DFT results

Compound, Space group, Case, Theory, Remark, Surface energy [J m⁻²], measured
Sc4O, "Cmce, No. 64", (041)-oriented surface, DFT (r2SCAN), -, 1.24, -
Mg7CdZn16S24, "Pm, No. 6", (10-1)-oriented surface, DFT (r2SCAN), -, 0.53, -
T′-La2PdO4, "I4/mmm, No. 139", (103)-oriented surface, DFT (r2SCAN), -, 1.03, -
Ni3Pt4, "R3, No. 146", (11-20)-oriented surface, DFT-PBEsol, -, 2.24, -
ZrPtCu4, "F-43m, No. 216", (110)-oriented surface, r2SCAN+rVV10, -, 2.35, -
ZrZn2In, "P4/mmm, No. 123", (100)-oriented surface, DFT (r2SCAN), -, 1.61, -
fcc Cd, -, (111)-oriented surface, r2SCAN+rVV10, -, 0.55, Cd (phase not stated): mean surface energy = 0.675 J/m² (563 to 573 K)
Y3Ge7, "Cmmm, No. 65", (150)-oriented surface, DFT (r2SCAN), -, 0.68, -
Ca3VN3, Cmcm, (010) surface, DFT (r2SCAN), -, 0.79, -
La3Bi5O12, I-43m, (211) surface, DFT (r2SCAN), may be polar, 0.78, -
minium (Pb3O4), -, (100)-oriented surface, DFT (r2SCAN), -, 0.32, -
Th2NiP2, P63/mmc, "(10-14) surface, no spin", DFT (r2SCAN), -, 1.47, -
Sr3In2(AsO4)4, "P21/c, No. 14", (110)-oriented surface, DFT (r2SCAN), may be polar, 0.81, -
Sc7Ru2Te2, "Imm2, No. 44", (031)-oriented surface, DFT (r2SCAN), -, 0.95, -
ZnAl2Se2S2, C2, (100) surface, r2SCAN+rVV10, -, 0.74, -
MgCdZn2Te4, I-42m, (103) surface, r2SCAN+rVV10, -, 0.54, -
Ca2Ni2Cu, "Immm, No. 71", "(011)-oriented surface, nonmagnetic calculation", DFT (r2SCAN), -, 0.98, -
LaSiO, "P4/nmm, No. 129", (201)-oriented surface, DFT (r2SCAN), perhaps lowered by a distortion, 0.17, -
Y2Ag2InSn, "P3m1, No. 156", (01-12)-oriented surface, r2SCAN+rVV10, -, 1.25, -
wurtzite-derived Zn2PN3, -, (100)-oriented surface, r2SCAN+rVV10, -, 1.63, -
CdInPSe, "R3m, No. 160", (01-15)-oriented surface, DFT (r2SCAN), may be polar, 0.73, -
Pd5Zn2As, "Pbam, No. 55", (041)-oriented surface, DFT (r2SCAN), -, 1.23, -
CdSe, "Fm-3m, No. 225", (100)-oriented surface, DFT (r2SCAN), -, 0.27, -
Zn2TeS, "Pna21, No. 33", (120)-oriented surface, r2SCAN+rVV10, -, 0.48, -
Nd3GaC3, "P63/m, No. 176", (12-31)-oriented surface, r2SCAN+D4, -, 1.32, -
RbCuO, "I4/mmm, No. 139", (110)-oriented surface, r2SCAN+rVV10, -, 0.34, -
Sc16Mo7SeO48, Fmmm, (010) surface, DFT (r2SCAN), -, 0.94, -
Ba2Ca2Al15, "R-3m, No. 166", (01-12)-oriented surface, DFT-PBEsol, -, 0.66, -
Cu2GaBSe4, I-4, (121) surface, DFT (r2SCAN), may be polar, 0.56, -
FeCo2, "P-3m1, No. 164", (21-30)-oriented surface, DFT (r2SCAN), -, 2.72, -
Ge3Te4, "R-3m, No. 166", (01-18)-oriented surface, r2SCAN+D4, -, 0.29, -
α-Sc, -, (10-12)-oriented surface, DFT (r2SCAN), -, 1.38, -